Computed values

| Crystal | Symmetry | Theory | Electron mobility at 600 K (AMSET) [cm²/(V s)] | Peak n-type thermoelectric power factor S²σ at 600 K from AMSET [μW/(cm K²)] | S (AMSET, ne = 10¹⁹ cm⁻³, T = 600 K) [μV K⁻¹] | ZT at optimal n-type doping (T = 600 K, assumed κL) | μe (AMSET, 600 K, second-best axis) [cm²/(V s)] | Intrinsic electron–polar-phonon scattering rate at 600 K [per ps] |
|---|---|---|---|---|---|---|---|---|
| LaHfSbO6 | P312 | AMSET without the carriers' screening of phonons (r²SCAN's bands fitted to HSE06's, with spin-orbit coupling) | 8 | 1.4 | -273 | 0.08 | 9 | 365.9 |